According to GGA-PBEsol, rhombohedral ZnHfO3 in #161 ((11-20) biaxial strain, ε = -2%) has a me* of 0.39 m₀.
At the GGA-PBE level, monoclinic PbGeSiN4 in #6 (at the lattice parameters of SnGeSiN4) shows a me* of 0.24 m₀.